r²SCAN gives TiFeO3 (R-3m) (on the lattice of TiRuO3) a net magnetization of 1.01 μ_B/atom.

PBEsol+SOC predicts that Fe2Co (P-3m1, No. 164) has a net magnetization of 2.26 μ_B/atom.